According to r²SCAN+rVV10, rhombohedral Li4SrP2 (space group R-3m) has a formation energy of -1.0 eV/atom. According to HSE, rhombohedral Ca4PtO6 (space group R-3c) has a calculated least direct gap of 4.20 eV. According to HSE06+D3, monoclinic TiSe15O32 (space group Cm) has a formation energy of -0.8 eV/atom. According to r²SCAN, TiFeGe2 (space group Pbam) has a shear modulus of 79 GPa and a Young's modulus of 198 GPa. According to r²SCAN, monoclinic SmTaO4(010) (space group P2/c) has an adsorption energy of H2O on a metal or metalloid ion of -1.01 eV, an adsorption energy of NH3 on a metal or metalloid ion of -1.03 eV and an adsorption energy of H2O on a metal or metalloid ion less that of NH3 of 0.02 eV. At the r²SCAN level, orthorhombic TiAsTe (space group Immm) shows a net magnetic moment of 0.0 μB/atom. At the DD-r²SCANH with spin-orbit coupling level, CdSn3Nb2O9 (space group Cm) shows a calculated band gap of 3.5 eV. At the r²SCAN level, SnWO4 (space group Pnna) shows a net magnetic moment of 0.0 μB/atom. According to r²SCAN, double perovskite La2NiRuO6 has a bulk modulus of 168 GPa. According to r²SCANh, orthorhombic K2AgAs (space group Cmcm) (elements: metals) has an energy of the cheapest swap of two unlike atoms of 1.84 eV. According to r²SCAN, Co12Al36C (space group Cm) (no spin) has a formation energy of -0.3 eV/atom. At the r²SCAN level, monoclinic MgRhO3 (space group P2_1/m) (remark: the magnetic order is undecided) shows a largest atomic moment of 0.47 μB, a magnetisation of 0.22 T and a size of the spin polarisation at Fermi level of 95 %.